First-principles data

Formula	System	Method	Remark	Distance from B to its nearest bonded F neighbour [Å]	Longest B-F bond distance [Å]	Adsorbate–surface B–N bond length [Å]	Height relative to the topmost heavy atom of the surface before adsorption [Å]
fully NH-covered TiN(111), with NH on the N sites that continue the bulk lattice	B atom (bonded to 3 F, and to N of the surface) of intact adsorbed BF3, coverage 1.08 per nm²	r²SCAN+rVV10	an idealized termination	1.40	1.41	1.59	1.8